Calculated properties

HSE06 (partly with r2SCAN force constants) + T-matrix and Boltzmann transport run on monoclinic gallia, point defect Na(Ga), octahedral Ga site, charge -2, no free-carrier scattering, 1e20 defects/cm³, 300 K, relaxation-time approximation (remark: the same calculation in r2SCAN missed its lab check on dopants that give free carriers; the defect's scattering is probably a little low) finished: vibrational frequency below which modes carry 50% of the phonon heat flux = 2.1 THz, MFP at the 50% point of the phonon thermal conductivity accumulation function = 77 nm
r2SCAN + T-matrix and Boltzmann transport run on zinc-blende gallium(III) arsenide (F-43m, #216), point defect Cl(As), neutral, Cl relaxed off the site, 1e20 defects/cm³, 300 K, relaxation-time approximation (remark: this method missed its lab check; rough, as an atom is too loosely held to be harmonic) finished: vibrational frequency below which modes carry 50% of the phonon heat flux = 2.0 THz, MFP at the 50% point of the phonon thermal conductivity accumulation function = 39 nm
PBEsol (partly with r2SCAN force constants) + T-matrix and Boltzmann transport run on wurtzite indium(III) nitride, indium monovacancy (V_In), charge -3, no free-carrier scattering, 1e20 defects/cm³, 300 K, relaxation-time approximation (remark: the same calculation in r2SCAN missed its lab check on dopants that give free carriers; the defect's scattering is probably a little low; the host's gap nearly or wholly closes in this functional; a lower structure may have been missed; this charge state may not be the stable one) finished: vibrational frequency below which modes carry 50% of the phonon heat flux = 1.3 THz, MFP at the 50% point of the phonon thermal conductivity accumulation function = 350 nm
PBEsol (partly with r2SCAN force constants) + T-matrix and Boltzmann transport run on diamond cubic elemental silicon (Fd-3m, #227), point defect Y(Si), charge -1, Y relaxed off the site, no free-carrier scattering, 1e20 defects/cm³, 300 K, relaxation-time approximation (remark: the same calculation in r2SCAN missed its lab check on dopants that give free carriers; from a small supercell, whose images affect the defect strongly; rough, as it relaxed to another structure than r2SCAN's; that move may be an artifact of one k-point; rough, as its distortion may be an artifact of one k-point) finished: vibrational frequency below which modes carry 50% of the phonon heat flux = 0.97 THz, MFP at the 50% point of the phonon thermal conductivity accumulation function = 2000 nm
PBEsol (partly with r2SCAN force constants) + T-matrix and Boltzmann transport run on zinc-blende boron monophosphide (F-43m, #216), point defect Mo(B), charge -1, no free-carrier scattering, 1e20 defects/cm³, 300 K, relaxation-time approximation (remark: the same calculation in r2SCAN missed its lab check on dopants that give free carriers; from a small supercell, whose images affect the defect strongly) finished: vibrational frequency below which modes carry 50% of the phonon heat flux = 5.0 THz, MFP at the 50% point of the phonon thermal conductivity accumulation function = 150 nm
PBEsol (partly with r2SCAN force constants) + Boltzmann transport (3- and 4-phonon and isotope scattering) run on rutile stannic oxide (P4_2/mnm, #136), 300 K, relaxation-time approximation finished: vibrational frequency below which modes carry 10% of the phonon heat flux = 0.74 THz, vibrational frequency below which modes carry 50% of the phonon heat flux = 3.0 THz, vibrational frequency below which modes carry 90% of the phonon heat flux = 6.8 THz
HSE06 (partly with r2SCAN force constants) + T-matrix and Boltzmann transport run on alpha-Al2O3 (R-3c), Ta on Al's site, charge +2, no free-carrier scattering, 1e20 defects/cm³, 300 K, relaxation-time approximation (remark: the same calculation in r2SCAN missed its lab check on dopants that give free carriers; the defect's scattering is probably a little low; may not be converged in the phonon mesh) finished: vibrational frequency below which modes carry 50% of the phonon heat flux = 5.3 THz, MFP at the 50% point of the phonon thermal conductivity accumulation function = 28 nm
r2SCAN + T-matrix and Boltzmann transport run on m-hafnium dioxide, point defect Fe(i), charge +3, 3 unpaired electrons, no free-carrier scattering, 1e20 defects/cm³, 300 K, relaxation-time approximation (remark: this method missed its lab check on dopants that give free carriers; the defect's scattering is probably a little low; leaves out scattering by the defect's spin or reorientation; the host's anharmonic force constants fit less well than usual) finished: vibrational frequency below which modes carry 50% of the phonon heat flux = 2.1 THz, MFP at the 50% point of the phonon thermal conductivity accumulation function = 38 nm
r2SCAN + T-matrix and Boltzmann transport run on C (Fd-3m), interstitial Co, charge -1, no free-carrier scattering, 1e20 defects/cm³, 300 K, relaxation-time approximation (remark: this method missed its lab check on dopants that give free carriers) finished: vibrational frequency below which modes carry 50% of the phonon heat flux = 4.6 THz, MFP at the 50% point of the phonon thermal conductivity accumulation function = 610 nm
PBEsol (partly with r2SCAN force constants) + T-matrix and Boltzmann transport run on w-aluminium nitride, point defect H(N), charge +2, no free-carrier scattering, 1e20 defects/cm³, 300 K, relaxation-time approximation (remark: the same calculation in r2SCAN missed its lab check on dopants that give free carriers; the defect's scattering is probably a little low) finished: vibrational frequency below which modes carry 50% of the phonon heat flux = 3.1 THz, MFP at the 50% point of the phonon thermal conductivity accumulation function = 530 nm
HSE06 (partly with r2SCAN force constants) + T-matrix and Boltzmann transport run on IGZO (ZnInGaO4) (R3m, #160), point defect B(In), ordered model, neutral, B relaxed off the site, like an interstitial beside a vacancy, 1e20 defects/cm³, 300 K, relaxation-time approximation (remark: the same calculation in r2SCAN missed its lab check; the real, disordered material conducts heat much less well) finished: vibrational frequency below which modes carry 50% of the phonon heat flux = 1.3 THz, MFP at the 50% point of the phonon thermal conductivity accumulation function = 220 nm
r2SCAN + T-matrix and Boltzmann transport run on 4H-SiC (P63mc), Y on C's site, 4H polytype, quasi-cubic (k) C site, charge +3, Y relaxed off the site, like an interstitial beside a vacancy, no free-carrier scattering, 1e20 defects/cm³, 300 K, relaxation-time approximation (remark: this method missed its lab check on dopants that give free carriers; the defect's scattering is probably a little low) finished: vibrational frequency below which modes carry 50% of the phonon heat flux = 2.1 THz, MFP at the 50% point of the phonon thermal conductivity accumulation function = 2700 nm
r2SCAN + T-matrix and Boltzmann transport run on zincite (zinc(II) oxide), point defect P(Zn), charge +3, no free-carrier scattering, 1e20 defects/cm³, 300 K, relaxation-time approximation (remark: this method missed its lab check on dopants that give free carriers; the defect's scattering is probably a little low) finished: vibrational frequency below which modes carry 50% of the phonon heat flux = 1.5 THz, MFP at the 50% point of the phonon thermal conductivity accumulation function = 150 nm
PBEsol (partly with r2SCAN force constants) + T-matrix and Boltzmann transport run on bromellite (beryllia), point defect P(Be), charge +3, no free-carrier scattering, 1e20 defects/cm³, 300 K, relaxation-time approximation (remark: the same calculation in r2SCAN missed its lab check on dopants that give free carriers; the defect's scattering is probably a little low; from a small supercell, whose images affect the defect strongly; the force constants are rough) finished: vibrational frequency below which modes carry 50% of the phonon heat flux = 5.4 THz, MFP at the 50% point of the phonon thermal conductivity accumulation function = 120 nm
PBEsol (partly with r2SCAN force constants) + T-matrix and Boltzmann transport run on B3 aluminium antimonide, point defect P(Al), neutral, 1e20 defects/cm³, 300 K, relaxation-time approximation (remark: the same calculation in r2SCAN missed its lab check; from a small supercell, whose images affect the defect strongly) finished: vibrational frequency below which modes carry 50% of the phonon heat flux = 1.7 THz, MFP at the 50% point of the phonon thermal conductivity accumulation function = 120 nm
r2SCAN + T-matrix and Boltzmann transport run on alpha-gallium(III) nitride, point defect Se(N), charge +1, no free-carrier scattering, 1e20 defects/cm³, 300 K, relaxation-time approximation (remark: this method missed its lab check on dopants that give free carriers; the defect's scattering is probably a little low) finished: vibrational frequency below which modes carry 50% of the phonon heat flux = 2.1 THz, MFP at the 50% point of the phonon thermal conductivity accumulation function = 720 nm